Calculated properties

## orthorhombic UO2Br (Cmcm), +2.4% uniaxial strain along [100], other dimensions held
vdW-DF2 results
magnetic moment: 0.25 μ_B/atom

## cubic NiIr7 (Fm-3m)
PBEsol+SOC results
magnetic moment: 0.21 μ_B/atom

## CrPt4 (P-1)
MGGAC results
magnetic moment: 0.00 μ_B/atom

## monoclinic GaCoMn4 (C2/m)
GGA-PBEsol results
remark: doubtful
magnetic moment: 0.43 μ_B/atom